DFT results

At the HISS level, interstitial H near the interface of Si3N4 on the polar faces of Al0.25Ga0.75N (5.7 Å into the amorphous Si3N4 from interface 2, the N face, (000-1), of Al0.25Ga0.75N against Si3N4, bonded to 1 N at charge +1, bonded to 1 Si at charge -1) (remark: one site in one model; the defect moves or rebonds away from this site; its depth differs with its charge; the same calculation in HSE06 missed its lab check) shows an energy of the +1/-1 transition level relative to the valence-band edge of Al0.25Ga0.75N of 2.95 eV.